| Formula | Space group | Case | Functional | Remark | Result |
|---|---|---|---|---|---|
| Ba2Sr2P2O | I4/mmm | - | r²SCAN | - | reciprocal of the direction-averaged inverse hole effective mass 0.357 m_0 |
| ordered GaTe0.5Se0.5 | P63mc | - | r²SCAN | - | reciprocal of the direction-averaged inverse hole effective mass 0.321 m_0 |
| BaHfP2O8 | C2/m | - | GGA-PBEsol | doubtful | reciprocal of the direction-averaged inverse hole effective mass 2.327 m_0 |
| Ba4SiCl4 | C2/m | - | r²SCAN | doubtful | reciprocal of the direction-averaged inverse hole effective mass 0.947 m_0 |
| Ba2GeO2Te2 | P21/m | - | HSE | doubtful | reciprocal of the direction-averaged inverse hole effective mass 0.791 m_0 |
| ordered RbInSe1.5S0.5 | Pm | - | r²SCAN | doubtful | reciprocal of the direction-averaged inverse hole effective mass 0.713 m_0 |
| ordered MgGeP0.5SbAs0.5 | C2 | - | mTASK | - | reciprocal of the direction-averaged inverse hole effective mass 0.254 m_0 |
| ordered Sn0.5Si0.25Ge0.25SSe | P1 | - | r2SCAN+D3(BJ) | doubtful | reciprocal of the direction-averaged inverse hole effective mass 0.569 m_0 |
| ZrBrCl | P21/m | sheet, thickness of 2 layers | r2SCAN+D3(BJ) | - | reciprocal of the direction-averaged inverse hole effective mass 0.915 m_0 |
| CsSnBiI4Br2 | Cc | - | GGA-PBEsol | - | reciprocal of the direction-averaged inverse hole effective mass 2.911 m_0 |
| Sn2SiS4 | Cm | - | mBJ | doubtful: the cells may differ in a second way, such as a distortion that only some of them made, so their differences needn't come from the stated change | reciprocal of the direction-averaged inverse hole effective mass 0.732 m_0 |
| Au2ZnAt4 | I-42m | - | r²SCAN | - | reciprocal of the direction-averaged inverse hole effective mass 0.158 m_0 |
| RaPo3 | P4/mbm | - | r²SCAN | - | reciprocal of the direction-averaged inverse hole effective mass 0.387 m_0 |
| ordered In0.5Ga0.5F3 | R-3 | - | r2SCAN+D3(BJ)-ATM | - | reciprocal of the direction-averaged inverse hole effective mass 3.090 m_0 |
| Ba4Sr3MgSi4 | Pm | - | r²SCAN | - | reciprocal of the direction-averaged inverse hole effective mass 1.153 m_0; shear modulus (VRH average) 16.36 GPa; Young's modulus (Voigt–Reuss–Hill average) 41.53 GPa; mixing energy relative to BaSrSi and BaMgSi in the Pnma structure 19.45 meV per atom; Poisson's ratio (Voigt–Reuss–Hill average) 0.269; v_L (polycrystal) 3.670 km s⁻¹ |
| Mg2Hg2Zn3S7 | Cm | - | GGA-PBEsol | - | reciprocal of the direction-averaged inverse hole effective mass 0.403 m_0 |